Calculated properties

Ni–Hf pair (neutral atoms, isolated), lowest unrestricted SCF solution located | scalar-relativistic PBE0 (remark: unlike r2SCAN's) | twice the total spin projection (2S_z) at 2 Å 2
reaction AlH(EtCp)* → Al(EtCp)* + H* on Al-terminated RuAl(100) | harmonic transition-state theory on rev-vdW-DF2 (remark: this method missed its lab check on barriers) | lg(k_fwd/s⁻¹) at 200 °C 6.6 | lg(k_fwd/s⁻¹) at 300 °C 7.8 | lg(k_fwd/s⁻¹) at 400 °C 8.7 | log10(k_rev/s⁻¹) at 300 °C, per site at unit coverages 13.1
clean Mo(110), MoCl5 adsorbed on a full inhibitor layer of pyrrole (bound by pyrrole → C4H4N* + ½ H2; 4.6 per nm²), less one molecule per cell,, lateral cell area: 1.54 nm² | transition-state theory on r2SCAN+rVV10 (remark: not checked against measurements; the inhibitors move aside, over an unknown barrier; with estimated vibrations) | Ea(molecular desorption, 400 °C) in the Arrhenius rate law 3.54 eV | base-10 logarithm of the Arrhenius A factor for non-dissociative desorption in s⁻¹ at 400 °C 18.1 | log10 of the rate constant for non-dissociative desorption in s⁻¹ at 250 °C -16.0 | log10 of the rate constant for non-dissociative desorption in s⁻¹ at 400 °C -8.4 | log10 of the rate constant for non-dissociative desorption in s⁻¹ at 550 °C -3.6
free-standing (011) slab of polar orthorhombic (Pca21) ZrO₂ with 8 cation layers, polarization along c, HF adsorbed on both sides, 3 per side per 38 Å² surface cell | r2SCAN+rVV10 (remark: not checked against measurements) | average M–OH distance for OH bridging 3 metal centers on the P+ side 2.29 Å | mean atoms-in-molecules (AIM) charge of OH shared by 3 cations on the positively poled face -0.68 e | mean M–(μ_1-H₂O) distance on the P+ side 2.21 Å | mean Bader charge of H₂O ligands bound to 1 cation on the face at the positive end of the polarization 0.05 e
N dangling bond (backed by three Ga) with O in place of the N near the interface of Al2O3 on Al0.25Ga0.75N(0001), 1.2 Å inside Al₀.₂₅Ga₀.₇₅N from interface 2, Al₂O₃/Al₀.₂₅Ga₀.₇₅N on the (0001̄) N face | DFT (r2SCAN) (remark: one site in one model; shallow levels aren't counted) | charge state stable throughout the band gap of Al₀.₂₅Ga₀.₇₅N 0.00 e
m-HfO₂, Si-F pair (Si(Hf)–F(O)), net charge +1, oxygen site of coordination number 3, defect symmetry C1 | DFT (r2SCAN) | mean separation of the defect's silicon atom from 2 neighbouring oxygen atoms 1.725 Å | minimum F-Hf bond distance at the defect site 2.122 Å | total spin moment m_spin 0 μB
amorphous SiO2 with 4.1 OH per nm², reaction O-H* + HfCpCl3 → O-Hf(C5H5)Cl2* + HCl (HfCpCl3 = trichloro(cyclopentadienyl)hafnium) at a full inhibitor layer of (dimethylamino)trimethylsilane (bound by SiMe3(NMe2) + H* → SiC3H9* + C2H7N; 2.8 per nm²), 1.45 nm² cell, gas at 10 Pa | transition-state theory on rev-vdW-DF2//r2SCAN+rVV10 (remark: not checked against measurements; one patch of a glass that a learned potential made; the slab has a lower form; with estimated vibrations) | log10 of the first-order rate constant for reaction of the adsorbed species, in s⁻¹, at 250 °C -9.2
bare Cu(111), diethyl disulfide adsorbed, 0.88 nm² cell | transition-state theory on rev-vdW-DF2//r2SCAN+rVV10 (remark: this method missed its lab check on desorption; crowded by its periodic images) | Ea(molecular desorption, 250 °C) in the Arrhenius rate law 1.04 eV | log10 of the rate constant for non-dissociative desorption in s⁻¹ at 150 °C 4.7 | log10 of the rate constant for non-dissociative desorption in s⁻¹ at 250 °C 7.1 | log10 of the rate constant for non-dissociative desorption in s⁻¹ at 350 °C 8.7 | log10 of the rate constant for non-dissociative desorption in s⁻¹ at 450 °C 9.8